DFT results

Ge3Se4 [C2/m] was studied in r2SCAN+rVV10, where its volume equals 23 Å³/atom.

Sc17RuMo3O36 [P1] was studied in DFT-r2SCAN, where its volume equals 11 Å³/atom.